compound & space group & system & theory & E$_{strain}$ [meV per atom] & average in-plane stress (tensile positive) [GPa] \\
\hline
spinel CoNi2S4 & Fd-3m & -1.2% biaxial strain in the (001) plane & PET-OMAD-S (machine-learned potential) & 4.202 & -3.762 \\